DFT results

- monoclinic KNbOBr2Cl2 (C2): r2SCAN+rVV10 nearest-neighbour bond length d(Nb–O) 1.76 Å, nearest-neighbour bond length d(Nb–Cl) 2.41 Å, nearest-neighbour bond length d(Nb–Br) 2.55 Å, nearest-neighbour bond length d(K–Cl) 3.20 Å
- rhombohedral LiPuF6 (lithium plutonium fluoride) (R-3): r2SCAN+U lithium electric field gradient (V_zz) -0.012 ×10²¹ V/m², quadrupole asymmetry parameter for lithium 0.00, absolute value of eQV_zz/h at the lithium nucleus 0.011 MHz, highest nuclear quadrupole resonance frequency of lithium 0.006 MHz, fluorine electric field gradient (V_zz) 8.43 ×10²¹ V/m², quadrupole asymmetry parameter for fluorine 0.10
- CsLiPbCl6 (P312): r2SCAN+rVV10 centroid of the occupied Cl 3p PDOS (E_VBM = 0) -0.93 eV
- rhombohedral Na2TlScBr6 (sodium thallium scandium bromide) (R3): r2SCAN+rVV10 calculated E_g^dir (with SOC) 3.12 eV
- triclinic dichloroquinacridone (C20H10Cl2N2O2) (P-1): r2SCAN+rVV10 shifted to the HSE06 gap calculated blueshift of the absorption onset from the bandgap 0.14 eV, photon energy at which the direct absorption coefficient reaches 10 μm⁻¹ 2.22 eV, direct absorption coefficient at 589 nm 0.00 per μm, photovoltaic efficiency limit of a 0.5 μm film from direct optical transitions 12.8 %
- trigonal Sr2MgH6 (strontium magnesium hydride) (P-3m1): r²SCAN electron DOS effective mass 1.5 m_0, effective density of states for electrons at room temperature 4.5e+19 cm^-3, E_CB2 − E_CB1 0.78 eV, hole effective mass m_p* 0.75 m_0, density-of-states mass m_d* for holes 2.2 m_0, VB effective density of states at room temperature 8e+19 cm^-3
- Ba8IrPdAu2 (P2/m): r²SCAN maximum ρλ over the transport axes 61.6 ×10⁻¹⁶ Ω m²
- pyrochlore Hg2Ru2O7: r²SCAN mean Ru spin moment together with the spin it induces in its surroundings 2.45 μ_B
- cubic Zr-Ir-In compound Zr9Ir7In14 (Fm-3m): r²SCAN nearest-neighbour bond length d(Zr–Ir) 2.73 Å, nearest-neighbour bond length d(Ir–In) 2.76 Å, nearest-neighbour bond length d(Zr–In) 2.95 Å
- YZrGa (I4/mmm): r²SCAN magnetic Curie temperature 40 K, mean-field transition temperature T_MF 49 K, θ_CW 27 K, magnon energy bandwidth 209 meV
- Ag3Sc3HfTe8 (R-3m): r2SCAN+rVV10 nearest-neighbour bond length d(Hf–Te) 2.91 Å, nearest-neighbour bond length d(Sc–Te) 2.93 Å, nearest-neighbour bond length d(Ag–Te) 3.00 Å
- HfTi2As2 (P4/mbm): r²SCAN formation enthalpy -0.9 eV atom⁻¹
- K2ZnBr4 (P21/m): r2SCAN+rVV10 shifted to the HSE06 gap photon energy at which the direct absorption coefficient reaches 1 μm⁻¹ 5.03 eV, calculated blueshift of the absorption onset from the bandgap 0.07 eV, photon energy at which the direct absorption coefficient reaches 10 μm⁻¹ 5.77 eV, direct absorption coefficient at 589 nm 0.00 per μm, photovoltaic efficiency limit of a 0.5 μm film from direct optical transitions 0.0 %
- orthorhombic Sc-Zn-Al compound ScZnAl2 (Ama2): r²SCAN closest Al–Al contact distance 2.76 Å, nearest-neighbour bond length d(Zn–Al) 2.76 Å, nearest-neighbour bond length d(Sc–Al) 2.88 Å
- orthorhombic PbAl2S4 (lead aluminum sulfide) (Cccm): r²SCAN bulk modulus 40 GPa
- BiAlO3 (R3m): r²SCAN absolute value of eQV_zz/h at the aluminum nucleus 1.58 MHz, highest nuclear quadrupole resonance frequency of aluminum 0.473 MHz, oxygen electric field gradient (V_zz) -2.86 ×10²¹ V/m², quadrupole asymmetry parameter for oxygen 0.49, absolute value of eQV_zz/h at the oxygen nucleus 1.77 MHz, highest nuclear quadrupole resonance frequency of oxygen 0.509 MHz
- tetragonal Zr-Cu-Sn compound Zr3Cu4Sn6 (I4/mmm), Mössbauer signal from 119Sn nuclei: r²SCAN ⟨δ⟩ relative to CaSnO3 or SnO2 1.76 mm/s
- rhombohedral silver antimony selenide (AgSbSe2) (R-3m): r²SCAN formation enthalpy -0.2 eV atom⁻¹; vs lab value: AgSbSe2 (Fm-3m): formation enthalpy = -91 kJ/mol (298 K, EMF)
- tetragonal La-Y-Pt compound LaY2Pt2 (P4/mbm): r²SCAN closest Pt–Pt contact distance 3.03 Å, nearest-neighbour bond length d(La–Pt) 3.05 Å, nearest-neighbour bond length d(Y–Pt) 3.05 Å
- Ba2ZnZrSe5 (Cmc21): r2SCAN+rVV10 absolute value of eQV_zz/h at the zirconium nucleus 27.0 MHz, highest nuclear quadrupole resonance frequency of zirconium 7.93 MHz
- trigonal YMgCuP2 (yttrium magnesium copper phosphide) (P3m1): r²SCAN second-order elastic constant C11 177 GPa, second-order elastic constant C12 47.9 GPa, second-order elastic constant C13 47.4 GPa, second-order elastic constant C33 86.9 GPa, second-order elastic constant C44 48.7 GPa, second-order elastic constant C14 5.7 GPa
- monoclinic La-Ir-Pt-Au compound La4IrPtAu2 (P2/m): r²SCAN unscreened intraband plasma energy 3.85 eV, lowest of the three principal unscreened plasma energies 3.62 eV, energy of the lowest-lying plasmon 2.42 eV, transparency bandwidth above the plasmon resonance 0.00 eV, localized surface plasmon resonance quality factor −ε_1/ε_2 at 633 nm 1.2, fraction of incident sunlight absorbed by an opaque specimen 41 %
- orthorhombic barium hydroxychloride (Ba(OH)Cl) (Pnma): r²SCAN bulk modulus 42 GPa
- monoclinic Ag3ZnF8 (silver zinc fluoride) (Cm): r²SCAN mean atoms-in-molecules (AIM) basin volume for Ag 16.1 Å3, mean atoms-in-molecules (AIM) basin volume for Zn 9.1 Å3, mean atoms-in-molecules (AIM) basin volume for F 15.1 Å3
- orthorhombic K4Zn2GeSi (Amm2): r²SCAN shear elastic modulus 9.8 GPa, elastic modulus 25.0 GPa, Poisson's ratio 0.28, mass density 2.62 g/cm3, bulk modulus under hydrostatic loading 18.7 GPa, elastic anisotropy (universal index) 2.1
- orthorhombic Sc-Hf-Sn compound ScHf2Sn (Cmcm): r²SCAN number of 5p electrons per tin atom in filled states 3.4, occupied Sn 5p band centre relative to E_F -2.35 eV
- C14H12N2O4 (P-1): r2SCAN+rVV10 m_e* 5.20 m_0
- tetragonal Ti-Nb-Fe compound TiNbFe2 (P4/mmm): r²SCAN absorptive part of the interband relative permittivity at 0.5 eV 39, absorptive part of the interband relative permittivity at 0.75 eV 28, absorptive part of the interband relative permittivity at 1 eV 28, absorptive part of the interband relative permittivity at 1.25 eV 34, absorptive part of the interband relative permittivity at 1.5 eV 32, absorptive part of the interband relative permittivity at 2 eV 21
- tetragonal KSrNpO4 (potassium strontium neptunium oxide) (I4mm): r2SCAN+U potassium electric field gradient (V_zz) -2.10 ×10²¹ V/m², quadrupole asymmetry parameter for potassium 0.01, absolute value of eQV_zz/h at the potassium nucleus 3.06 MHz, highest nuclear quadrupole resonance frequency of potassium 1.53 MHz, strontium electric field gradient (V_zz) -6.36 ×10²¹ V/m², quadrupole asymmetry parameter for strontium 0.02
- PdPt2Ag6 (C2/m): r²SCAN closest Pt–Pt contact distance 2.74 Å, closest Ag–Ag contact distance 2.76 Å, nearest-neighbour bond length d(Pt–Ag) 2.76 Å, nearest-neighbour bond length d(Pd–Ag) 2.79 Å
- rhombohedral Y4C2Te (R-3m): r2SCAN+rVV10 absorption cross section per unit volume of a small sphere in water from 400 to 700 nm 14 μm²/μm³, absorption cross section per unit volume of a small sphere in water from 700 to 1350 nm 5.7 μm²/μm³
- monoclinic Fe-Pt-Cu compound FePt7Cu4 (C2/m): r2SCAN+SOC magnetic anisotropy energy density 1.89 MJ/m³, magnetic anisotropy ΔE 2.0 meV per magnetic atom, μ₀H_K 14 T, magnetic hardness parameter κ 4.60, upper bound on (BH)_max 22 kJ/m³, spin contribution to the magnetization 0.34 T